LiICl2 (No. 166) was studied in MACE-MPA-0 (machine-learned potential), where its heat of formation equals -0.86 eV per atom.
ScGaAlN3 (No. 107) (-1.5% uniaxial strain parallel to [110]) was studied in DFT-PBE, where its mean ε_trans equals 0.445 %.
A 2D sheet of HfSnS4 was studied in DFT (LDA), where its ionization energy equals 6.63 eV.
ordered Si0.375Ge0.625 (No. 8) (+0.5% (001) biaxial strain) was studied in GFN1-xTB (tight binding), where its energy difference ΔE with respect to the unstrained lattice equals 0.456 meV/atom and its mean in-plane stress (negative in compression) equals 0.626 GPa.
Y6PbSn (No. 123) was studied in DFT-PBE, where its second-order elastic constant C33 equals 72.30 GPa and its second-order elastic constant C44 equals 28.84 GPa.
TiHf3C3N (R3m) (+0.5% biaxial strain in the (0001) plane) was studied in DFT-PBEsol, where its a-axis lattice constant equals 3.212 Å, its unit-cell parameter c equals 31.09 Å, its theoretical density equals 11.36 g/cm3, its average nearest-neighbor distance equals 2.240 Å, its minimum first-shell distance around N equals 2.246 Å and its longest N–neighbour distance in the first coordination sphere equals 2.261 Å.
MgAg2SiS4 (Pmn21) was studied in DFT-PBE, where its polycrystalline transverse sound velocity equals 2.166 km s⁻¹ and its elastic-constant Debye temperature T_D equals 258.5 K.
ordered Cd0.5Mg0.5Te (No. 156) was studied in DFT (LDA) (remark: without LO-TO splitting), where its highest phonon wavenumber at q = 0 (without LO–TO splitting) equals 260 cm⁻¹.